Calculated properties

r2SCAN predicts that an O atom (bonded to 3 In and 1 Zn; 2.94 Å from the defect) at interstitial H (charge -1; as H on metal; nearest metals Zn at 1.7 Å, In at 1.9 Å, Zn at 2.2 Å, Zn at 3.3 Å and Zn at 3.3 Å) in amorphous In-Ga-Zn-O (In:Ga:Zn = 5:1:6) (remark: such values missed their lab check; a learned potential made the glass; usually not the lowest form at this charge) has a nuclear quadrupole coupling constant C_Q of ¹⁷O of -1.72 MHz and a η (EFG) of 0.58.
r²SCAN with semicore states predicts that an O atom (bonded to 1 In and 2 Ga at 1.83 to 2.13 Å) in amorphous InGaZnO4 (cooled at 3 K/ps) (defect-free, quenched sample 6) (remark: such values missed their lab check; a learned potential made the glass) has a nuclear quadrupole coupling constant C_Q of ¹⁷O of 4.81 MHz.
r²SCAN with semicore states gives an O atom (bonded to 2 In and 1 Zn at 1.85 to 2.08 Å) in amorphous indium-zinc oxide (1:1 In:Zn) (defect-free, quenched sample 5) (remark: such values missed their lab check; a learned potential made the glass) a nuclear quadrupole coupling constant C_Q of ¹⁷O of 3.46 MHz.
r²SCAN with semicore states gives an O atom (bonded to 2 Ga and 1 Zn at 1.83 to 1.97 Å) (the higher in coupling of 2 such) in amorphous Ga-Zn oxide (Ga:Zn = 5:1) (defect-free, quenched sample 7) (remark: such values missed their lab check; a learned potential made the glass) a nuclear quadrupole coupling constant C_Q of ¹⁷O of 5.45 MHz.
HSE06 on r²SCAN geometries gives an O atom (bonded to 1 In and 2 Ga; 3.85 Å from the defect) at an O vacancy holding one H (charge -1; as H on metal; the missing O was bonded to 1 In and 2 Ga; nearest metals Ga at 1.6 Å, In at 1.7 Å, Ga at 2.2 Å, Ga at 3.3 Å and In at 3.4 Å) in amorphous In-Ga oxide (In:Ga = 1:5) (remark: such values missed their lab check; a learned potential made the glass; metals trap two of the electrons, and in HSE06 such forms are almost never as stable as charge +1; includes a lasting rearrangement of the glass) a nuclear quadrupole coupling constant C_Q of ¹⁷O of 5.60 MHz.
HSE06 on r²SCAN geometries predicts that an O atom (bonded to 1 In and 2 Ga; 2.79 Å from the defect) at interstitial H (charge -1; as a hydroxyl; nearest metals Ga at 2.3 Å, Ga at 2.4 Å, Ga at 2.6 Å, Ga at 3.0 Å and In at 3.3 Å) in amorphous indium-gallium oxide (1:2 In:Ga) (remark: such values missed their lab check; a learned potential made the glass; metals trap two of the electrons, and in HSE06 such forms are almost never as stable as charge +1) has a nuclear quadrupole coupling constant C_Q of ¹⁷O of 4.70 MHz.
r2SCAN predicts that an O atom (bonded to 1 In, 1 Ga and 1 Zn; 3.19 Å from the defect) at an O vacancy holding two H (charge +2; as one H on metal and a hydroxyl; the missing O was bonded to 1 In, 1 Ga and 1 Zn; nearest metals Ga at 1.7 Å, In at 2.3 Å, Zn at 2.4 Å, In at 3.3 Å and Zn at 3.4 Å) in amorphous In-Ga-Zn-O (In:Ga:Zn = 2:1:2) (remark: such values missed their lab check; a learned potential made the glass) has a nuclear quadrupole coupling constant C_Q of ¹⁷O of 5.42 MHz and a η (EFG) of 0.53.
LAK on r²SCAN geometries predicts that an O atom (bonded to 1 In, 1 Ga and 1 Zn; 3.13 Å from the defect) at an O vacancy (charge 0; the missing O was bonded to 1 In and 2 Zn; nearest metals Zn at 1.6 Å, Zn at 1.6 Å, In at 2.1 Å, Zn at 2.8 Å and In at 3.0 Å) in amorphous In-Ga-Zn-O (In:Ga:Zn = 1:1:2) (remark: such values missed their lab check; a learned potential made the glass) has a nuclear quadrupole coupling constant C_Q of ¹⁷O of -4.96 MHz.
r2SCAN gives an O atom (bonded to 2 Ga and 1 Zn; 2.77 Å from the defect) (the lower in coupling of 2 such) at an O vacancy holding two H (charge 0; as two H on metals; the missing O was bonded to 1 Ga and 3 Zn; nearest metals Zn at 1.6 Å, Ga at 2.0 Å, Zn at 2.2 Å, Zn at 2.3 Å and Ga at 3.3 Å) in amorphous gallium-zinc oxide (1:5 Ga:Zn) (remark: such values missed their lab check; a learned potential made the glass) a nuclear quadrupole coupling constant C_Q of ¹⁷O of 4.98 MHz and a η (EFG) of 0.47.
r2SCAN gives an O atom (bonded to 3 In; 2.99 Å from the defect) at interstitial H (charge -1; as a hydroxyl; nearest metals In at 2.4 Å, Zn at 2.5 Å, Zn at 2.5 Å, In at 2.6 Å and Zn at 3.4 Å) in amorphous In-Zn oxide (In:Zn = 1:2) (remark: such values missed their lab check; a learned potential made the glass; it may ionize in a larger cell; metals trap two of the electrons, and in HSE06 such forms are almost never as stable as charge +1) a nuclear quadrupole coupling constant C_Q of ¹⁷O of 5.18 MHz and a η (EFG) of 0.08.
HSE06 on r²SCAN geometries predicts that an O atom (bonded to 1 In and 2 Ga; 2.76 Å from the defect) at an O vacancy holding one H (charge +1; as H on metal; the missing O was bonded to 1 In, 1 Ga and 2 Zn; nearest metals Zn at 1.9 Å, Zn at 1.9 Å, In at 2.2 Å, Ga at 2.5 Å and Ga at 3.6 Å) in amorphous In-Ga-Zn-O (In:Ga:Zn = 1:4:1) (remark: such values missed their lab check; a learned potential made the glass) has a nuclear quadrupole coupling constant C_Q of ¹⁷O of 5.87 MHz.
r²SCAN with semicore states gives an O atom (bonded to 3 Ga at 1.84 to 1.94 Å) in amorphous Ga2O3 (defect-free, quenched sample 6) (remark: such values missed their lab check; a learned potential made the glass) a nuclear quadrupole coupling constant C_Q of ¹⁷O of 3.66 MHz.
HSE06 on r²SCAN geometries gives an O atom (bonded to 2 In and 1 Ga; 3.87 Å from the defect) at an O vacancy (charge +2; the missing O was bonded to 4 In; nearest metals In at 2.3 Å, In at 2.3 Å, In at 2.5 Å, In at 2.7 Å and Ga at 3.8 Å) in amorphous In-Ga oxide (In:Ga = 2:1) (remark: such values missed their lab check; a learned potential made the glass) a nuclear quadrupole coupling constant C_Q of ¹⁷O of 5.42 MHz.
r2SCAN gives an O atom (bonded to 1 In, 1 Ga and 2 Zn; 2.67 Å from the defect) at an O vacancy (charge +2; the missing O was bonded to 2 In, 1 Ga and 1 Zn; nearest metals In at 1.9 Å, Ga at 2.0 Å, In at 2.6 Å, In at 2.9 Å and Zn at 3.2 Å) in amorphous In-Ga-Zn-O (In:Ga:Zn = 3:1:2) (remark: such values missed their lab check; a learned potential made the glass; includes a lasting rearrangement of the glass) a nuclear quadrupole coupling constant C_Q of ¹⁷O of -2.64 MHz and a η (EFG) of 0.62.
LAK on r²SCAN geometries predicts that an O atom (bonded to 2 In and 2 Zn; 2.80 Å from the defect) at an O vacancy holding one H (charge +1; as H on metal; the missing O was bonded to 2 In and 2 Zn; nearest metals Zn at 1.8 Å, Zn at 2.0 Å, In at 2.1 Å, In at 3.0 Å and In at 3.7 Å) in amorphous indium-zinc oxide (2:1 In:Zn) (remark: such values missed their lab check; a learned potential made the glass; includes a lasting rearrangement of the glass; the sign means little, as η is near 1) has a nuclear quadrupole coupling constant C_Q of ¹⁷O of 2.24 MHz.
r²SCAN with semicore states gives an O atom (bonded to 4 In at 2.07 to 2.23 Å) in amorphous In-Zn oxide (In:Zn = 5:1) (defect-free, quenched sample 4) (remark: such values missed their lab check; a learned potential made the glass) a nuclear quadrupole coupling constant C_Q of ¹⁷O of -2.99 MHz.
r2SCAN gives an O atom (bonded to 4 Zn; 3.57 Å from the defect) at an O vacancy holding one H (charge -1; as H on metal; the missing O was bonded to 4 Zn; nearest metals Zn at 1.7 Å, Zn at 1.8 Å, Zn at 1.9 Å, Zn at 2.1 Å and Zn at 3.2 Å) in amorphous indium-zinc oxide (1:5 In:Zn) (remark: such values missed their lab check; a learned potential made the glass; it may ionize in a larger cell; metals trap two of the electrons, and in HSE06 such forms are almost never as stable as charge +1) a nuclear quadrupole coupling constant C_Q of ¹⁷O of -1.61 MHz and a η (EFG) of 0.74.
r2SCAN predicts that an O atom (bonded to 4 In; 3.84 Å from the defect) at an O vacancy (charge +2; the missing O was bonded to 4 In; nearest metals In at 2.0 Å, In at 2.2 Å, In at 2.3 Å, In at 2.3 Å and Ga at 3.4 Å) in amorphous In-Ga-Zn-O (In:Ga:Zn = 10:1:1) (remark: such values missed their lab check; a learned potential made the glass) has a nuclear quadrupole coupling constant C_Q of ¹⁷O of 3.17 MHz and a η (EFG) of 0.47.
r²SCAN with semicore states gives an O atom (bonded to 2 Ga and 1 Zn at 1.84 to 1.97 Å) in amorphous Ga-Zn oxide (Ga:Zn = 2:1) (defect-free, quenched sample 8) (remark: such values missed their lab check; a learned potential made the glass) a nuclear quadrupole coupling constant C_Q of ¹⁷O of 5.18 MHz.
r2SCAN predicts that an O atom (bonded to 1 Ga and 2 Zn; 3.41 Å from the defect) at an O vacancy (charge +2; the missing O was bonded to 1 Ga and 3 Zn; nearest metals Ga at 2.1 Å, Zn at 2.3 Å, Zn at 2.4 Å, Zn at 2.5 Å and Zn at 3.2 Å) in amorphous Ga-Zn oxide (Ga:Zn = 1:2) (remark: such values missed their lab check; a learned potential made the glass) has a nuclear quadrupole coupling constant C_Q of ¹⁷O of 4.70 MHz and a η (EFG) of 0.53.
r²SCAN with semicore states predicts that an O atom (bonded to 1 In, 1 Ga and 1 Zn at 1.85 to 2.11 Å) in amorphous In-Ga-Zn-O (In:Ga:Zn = 1:1:4) (defect-free, quenched sample 5) (remark: such values missed their lab check; a learned potential made the glass) has a nuclear quadrupole coupling constant C_Q of ¹⁷O of 4.81 MHz.
r2SCAN predicts that an O atom (bonded to 2 In, 1 Ga and 1 Zn; to 1 In, 1 Ga and 1 Zn without the defect; 2.61 Å from the defect) at interstitial H (charge +1; as a hydroxyl; nearest metals Zn at 2.4 Å, In at 2.5 Å, Zn at 2.5 Å, Ga at 2.6 Å and Zn at 2.7 Å) in amorphous In-Ga-Zn oxide (In:Ga:Zn = 3:2:1) (remark: such values missed their lab check; a learned potential made the glass) has a nuclear quadrupole coupling constant C_Q of ¹⁷O of -4.27 MHz and a η (EFG) of 0.70.
r²SCAN with semicore states predicts that an O atom (bonded to 3 In and 1 Ga at 1.96 to 2.37 Å) in amorphous In-Ga-Zn-O (In:Ga:Zn = 2:3:1) (defect-free, quenched sample 3) (remark: such values missed their lab check; a learned potential made the glass) has a nuclear quadrupole coupling constant C_Q of ¹⁷O of 2.53 MHz.
LAK on r²SCAN geometries predicts that an O atom (bonded to 4 In; 2.85 Å from the defect) at an O vacancy holding one H (charge +1; as H on metal; the missing O was bonded to 3 In; nearest metals In at 2.1 Å, In at 2.3 Å, In at 2.5 Å, In at 3.1 Å and In at 3.2 Å) in amorphous In-Ga-Zn oxide (In:Ga:Zn = 4:1:1) (remark: such values missed their lab check; a learned potential made the glass) has a nuclear quadrupole coupling constant C_Q of ¹⁷O of 2.04 MHz.